{"formula": "Zn2Si", "sg": "Fm-3m", "xc": "r2SCAN+D3(BJ)", "density of states N(E) averaged over approximately EF ± 0.2 eV [states/eV per atom]": 0.188, "Fermi velocity averaged over the Fermi surface [10⁵ m/s]": 10.15}
{"formula": "Nb2V3Al", "sg": "R-3m", "case": "-1.2% biaxial strain in the (11-20) plane", "xc": "r²SCAN", "density of states N(E) averaged over approximately EF ± 0.2 eV [states/eV per atom]": 0.995, "strain energy [meV atom⁻¹]": 3.565, "average in-plane stress (σxx + σyy)/2 (tensile > 0) [GPa]": -3.253}
{"formula": "rhombohedral intermetallic VMo₄", "sg": "R-3m", "xc": "HSE06", "density of states N(E) averaged over approximately EF ± 0.2 eV [states/eV per atom]": 0.415}
{"formula": "ZrPt2SSe5", "sg": "P3m1", "case": "+2.25% uniaxial strain along [0001]", "xc": "LDA", "density of states N(E) averaged over approximately EF ± 0.2 eV [states/eV per atom]": 0.124}
{"formula": "cubic intermetallic ZrPd₂Ga", "sg": "Fm-3m", "xc": "r²SCAN", "density of states N(E) averaged over approximately EF ± 0.2 eV [states/eV per atom]": 0.638, "Fermi velocity averaged over the Fermi surface [10⁵ m/s]": 4.061}
{"formula": "tetragonal intermetallic Rh₂ZnIn", "sg": "P4/mmm", "case": "+2% biaxial (110) strain at constant perpendicular cell length", "xc": "mBEEF", "density of states N(E) averaged over approximately EF ± 0.2 eV [states/eV per atom]": 0.321, "Fermi velocity averaged over the Fermi surface [10⁵ m/s]": 6.479, "strain energy [meV atom⁻¹]": 17.03, "average in-plane stress (σxx + σyy)/2 (tensile > 0) [GPa]": 8.578}
{"formula": "tetragonal intermetallic PtCdAgZn", "sg": "P4mm", "xc": "AM05", "density of states N(E) averaged over approximately EF ± 0.2 eV [states/eV per atom]": 0.310}
{"formula": "trigonal ReSn₂S₂Se₄", "sg": "P3m1", "xc": "MS-B86bl", "density of states N(E) averaged over approximately EF ± 0.2 eV [states/eV per atom]": 0.353}
{"formula": "cubic Tl₄SbBi₃", "sg": "P-43m", "xc": "rSCAN", "density of states N(E) averaged over approximately EF ± 0.2 eV [states/eV per atom]": 0.162}
{"formula": "tetragonal intermetallic TaRh₂Al₃", "sg": "P4mm", "xc": "HSE06", "remark": "doubtful: the average over energy may be far from the value at the Fermi level itself, and can even change the other way", "density of states N(E) averaged over approximately EF ± 0.2 eV [states/eV per atom]": 0.326}
{"formula": "trigonal ordered GaAs₀.₂₅Sb₀.₇₅", "sg": "P3m1", "xc": "vdW-DF-cx", "density of states N(E) averaged over approximately EF ± 0.2 eV [states/eV per atom]": 0.037}
{"formula": "rocksalt zirconium carbide", "case": "+1.5% isotropic strain within the (110) plane", "xc": "MS-PBEl", "density of states N(E) averaged over approximately EF ± 0.2 eV [states/eV per atom]": 0.143, "strain energy [meV atom⁻¹]": 8.759, "average in-plane stress (σxx + σyy)/2 (tensile > 0) [GPa]": 7.113}
{"formula": "orthorhombic intermetallic Ti₂VAu", "sg": "Ama2", "xc": "r2SCAN+SOC", "remark": "doubtful: the average over energy may be far from the value at the Fermi level itself, and can even change the other way", "density of states N(E) averaged over approximately EF ± 0.2 eV [states/eV per atom]": 0.789}
{"formula": "HfPdTe4", "sg": "P-3m1", "xc": "rSCAN", "density of states N(E) averaged over approximately EF ± 0.2 eV [states/eV per atom]": 0.278}
{"formula": "EuMoCoP2", "sg": "I-4m2", "case": "on the lattice of EuFeCoP2", "xc": "PBEsol", "density of states N(E) averaged over approximately EF ± 0.2 eV [states/eV per atom]": 1.156, "spin polarization near EF [%]": 17.96, "maximum site-projected spin moment [Bohr magnetons]": 6.628}
{"formula": "rhombohedral dititanium nitride (Ti₂N)", "sg": "R-3m", "xc": "TPSS", "density of states N(E) averaged over approximately EF ± 0.2 eV [states/eV per atom]": 0.836, "Fermi velocity averaged over the Fermi surface [10⁵ m/s]": 2.917}